formula  space group  method  remark  formation energy [eV per atom]
In10Sn4Bi  No. 87  optB88-vdW  doubtful: it includes the strain energy of another functional's geometry  0.10
WRuGe2  No. 225  r²SCAN  -  0.27
TiSnSi2O8  No. 47  PBEsol  -  -2.46
Ba2Sr3Ta4O15  No. 156  r²SCAN  -  -3.34
ordered ZnSe0.25Te0.75  No. 156  vdW-DF3-opt2  -  -0.44
Ag8Sn  No. 139  HSE06  -  -0.01
HfNbNiSi2  No. 12  r²SCAN  -  -0.82
Ti4Ag7Au  I4mm  OFR2  doubtful: it includes the strain energy of another functional's geometry  -0.05
MnCo2Ga8  Cmmm  HSE06  doubtful: it includes the strain energy of another functional's geometry  -0.04
HfIrSn  Pnma  SevenNet-l3i5 (machine-learned potential)  -  -0.55
ZrTi5Co4Si6  No. 38  r²SCAN+rVV10  doubtful: it includes the strain energy of another functional's geometry  -0.77
Ag2InGaGeO6  No. 5  WC  -  -1.25